rev-vdW-DF2 run on adsorbate-free W(110) surface, ordered monolayer of the carboxylic acid C11H5F17O2 (R-COOH → RCOO* + ½ H2, R = 1H,1H,2H,2H-perfluorodecyl), packing density 3.54 molecules/nm², 1 per supercell (remark: a carboxylate has bent over, and binds through its carbon too) finished: tail gauche bond count = 0 per cell, average number of molecule–surface bonds = 6 per molecule, bond length ⟨r(O_mol–W_surf)⟩ = 2.18 angstrom, bond length ⟨r(C_mol–W_surf)⟩ = 2.44 angstrom
r2SCAN+rVV10 run on hydroxylated α-Al2O3(0001), with 15.3 bridging OH per nm², band of the C-C stretch of CH bonded to two C and Hf (mixed with the C-C stretch of CH bonded to two C; bend of CH bonded to two C and Hf; the 3rd highest in wavenumber of 4 such; one mode per cell) at the reacting site after the step O-H* + Hf(MeCp)2Me(OMe) → O-Hf(MeCp)2(OMe)* + CH4, 1.4 nm² cell (remark: such values missed their lab check in r2SCAN+rVV10; the product may have lower forms) finished: harmonic frequency ω = 1355 cm⁻¹
LAK on r2SCAN geometries run on amorphous InGaZnO4 of low density (5.53 g/cm³), O atom (bonded to 2 In and 2 Zn; 3.33 Å from the defect) at an O vacancy holding two H (charge +2; as one H on metal and a hydroxyl; the missing O was bonded to 1 In, 1 Ga and 1 Zn; nearest metals Zn at 1.9 Å, In at 2.1 Å, Ga at 2.7 Å, Zn at 3.4 Å and Zn at 3.4 Å) (remark: such values missed their lab check; a learned potential made the glass) finished: nuclear quadrupole coupling constant C_Q of ¹⁷O = -1.73 MHz
r2SCAN molecular dynamics run on Cu(100), with half a layer of Cl in fourfold hollows (c(2×2)), recoil ejection of Cl from the surface, single trajectory, topmost Cl bonded to 4 Cu atoms of the slab and given 3.755 eV of kinetic energy along the outward normal, 1.01 nm² supercell, T = 0 K (remark: the fragment may still share charge with the slab where its flight was stopped) finished: backward pull on the Cl atom 13.28 fs into the trajectory = 1.68 eV/Å, backward pull on the Cl atom 24.74 fs into the trajectory = 1.62 eV/Å, backward pull on the Cl atom 40.91 fs into the trajectory = 1.22 eV/Å, backward pull on the Cl atom 60.56 fs into the trajectory = 0.77 eV/Å, backward pull on the Cl atom 79.95 fs into the trajectory = 0.39 eV/Å, backward pull on the Cl atom 106.24 fs into the trajectory = 0.23 eV/Å
harmonic transition-state theory on RPBE//rev-vdW-DF2 run on SiBrI3_ads → SiBrI2_ads + I_ads on silicon-terminated TiSi2(111) with the C54 structure finished: log10 k_b (s⁻¹ per site, unit coverages) at 300 °C = 1.3, log10 of the reactive sticking probability at 300 °C = -10.7
r2SCAN run on amorphous oxide with a metal composition of In:Ga:Zn = 1:1:2, O atom (bonded to 1 In and 2 Ga at 1.83 to 2.11 Å), defect-free quenched configuration #4 (remark: such values missed their lab check; a learned potential made the glass) finished: nuclear quadrupole coupling constant C_Q of ¹⁷O = 6.14 MHz, electric field gradient asymmetry parameter = 0.50
r2SCAN with a full core hole run on amorphous oxide with a metal composition of In:Ga:Zn = 2:2:1, O atom (neighbours Ga at 1.86 Å (which has 5 O), Ga at 1.88 Å (4 O), Zn at 2.13 Å (5 O)), pristine, quenched model 2, 1 eV broadening, energies calibrated against the measured ZnO peak (remark: not checked against measurements; a learned potential made the glass) finished: O K-edge absorption intensity at the top of peak 1 of 4 (as a cross section) = 0.88 Mb, O K-edge XANES peak height (absolute cross section, 2nd of 4 peaks) = 1.18 Mb, σ_abs at the 3rd of 4 O K-edge peaks = 0.88 Mb, maximum cross-section of the 4th of 4 peaks in the O K-edge absorption spectrum = 0.39 Mb
ωB97M-V//ωB97X-D3(BJ) run on gas-phase dissociation Nb(NtBu)⁺ → Nb⁺ + NtBu (remark: not checked against measurements; unsure, as CCSD(T) disagrees; an atom's spin-orbit lowering may be too small) finished: dissociation energy (T = 0 K) = 5.37 eV
ωB97M-V//ωB97X-D3(BJ) run on the gas-phase dissociation Mo(vinyl)F5⁺ (rearranged) → MoF5⁺ + C2H3 (remark: not checked against measurements) finished: dissociation energy (T = 0 K) = 3.35 eV
scalar-relativistic r2SCAN run on isolated neutral Kr–Ir diatomic system, classical trajectories on the repulsive branch of the lowest potential curve found, at the stated c.m. energy (remark: not checked against measurements) finished: σ_MT(E = 100 eV) = 4.95 Å², σ_MT(E = 300 eV) = 3.25 Å², σ_MT(E = 1000 eV) = 1.86 Å², σ_MT(E = 3000 eV) = 1.02 Å²
r2SCAN with a full core hole run on amorphous oxide with a metal composition of In:Ga:Zn = 4:2:3, random O atom, without defects (remark: such values missed their lab check; a learned potential made the glass) finished: onset energy E_onset of the O K absorption edge at 0.25 Mb (average of 32 site values, 1 eV broadening, calibrated against the measured ZnO peak) = 531.85 eV, lowest site-resolved O K-edge NEXAFS onset (32 sites, threshold of 0.25 Mb, spectra broadened by 1 eV and calibrated to the experimental peak of ZnO) = 531.11 eV, photon energy at which the O K-edge absorption cross-section rises to 0.25 Mb (highest of 32 sites, 1 eV broadening, calibrated on the experimental ZnO peak) = 532.85 eV, 1σ width of the distribution of O K-edge absorption onset energies over 32 sites = 0.49 eV, average K-edge X-ray absorption threshold of the 3 oxygen sites bound to 2 In, 1 Ga and 1 Zn, taken where the cross section reaches 0.25 Mb with 1 eV broadening and calibration against the measured peak of ZnO = 531.99 eV, O K-edge XANES onset at 0.25 Mb (mean of the 3 sites with 2 In and 1 Zn nearest neighbours, broadened by 1 eV, energy scale aligned to the measured ZnO peak) = 531.43 eV
r2SCAN+rVV10 run on unsaturated bond on a Si atom bonded to three O atoms, close to the interface of SiO2 on Si0.75Ge0.25(001) strained to match Si, 3.6 Å into the amorphous SiO2 from interface 2, total charge 0, reaction: Si• + HCl → Si-Cl + H (remark: one path at one site in one model; the released atom ends up bonded, not free; an end point may not be fully relaxed; more than one step, with one saddle converged; the path dips below its start; not checked against measurements) finished: forward reaction barrier = 0.39 eV
transition-state theory on PBE0-D3(BJ) run on gas-phase reaction ZrCp(NMe2)3 + H2O → ZrCp(NMe2)2(OH) + HNMe2 (remark: not checked against measurements; the reactants first form a complex; the barrier from the reactants' complex may be much higher) finished: common logarithm of the pseudo-unimolecular rate constant in s⁻¹ at 200 °C with the co-reactant at 100 Pa = 2.0, common logarithm of the pseudo-unimolecular rate constant in s⁻¹ at 300 °C with the co-reactant at 100 Pa = 1.9, common logarithm of the pseudo-unimolecular rate constant in s⁻¹ at 400 °C with the co-reactant at 100 Pa = 1.9
r2SCAN+rVV10 on rescaled rev-vdW-DF2 geometries run on single Si-for-Ta substitution 0.6 Å deep in the N-terminated ε-TaN(10-11) slab (remark: the same calculation in rev-vdW-DF2 missed its lab check on pure metals) finished: Si-for-Ta substitution energy vs. solid silicon and tantalum = 1.48 eV
optB88-vdW//r2SCAN+rVV10 run on Mo(110) (clean surface), reaction MoO2(acac)2 → C10H13MoO6* + H* (by C-H scission; MoO2(acac)2 = bis(acetylacetonato)dioxomolybdenum) at a full inhibitor layer of bis(dimethylamino)dimethylsilane (bound by SiMe2(NMe2)2 → SiC6H17N2* + ½ H2; 2.0 per nm²), less one molecule per cell,, surface cell area 1.54 nm² (remark: not checked against measurements) finished: apparent barrier (transition state vs. separated reactants) = -4.63 eV, activation energy E_a referenced to the adsorbed state = 0.79 eV, ΔE_TS, inhibited minus uninhibited surface, each at its best site = 1.11 eV, reaction energy with the products still adsorbed, referenced to the separated reactants = -5.49 eV
LDA on rescaled PBEsol geometries run on NiSi2, (223) surface, fluorite structure, unreconstructed, terrace ending in a whole Si-Ni-Si layer, vicinal to (111), third lowest-energy edge termination in PBEsol at midway chemical potentials, whose least coordinated atom is Ni with 4 neighbours, with 1 fewer Si atom per period than the crystal and its terraces would have (remark: not checked against measurements) finished: surface energy per unit area (chemical potentials midway between the pure elements' limits) = 1.6 J m-2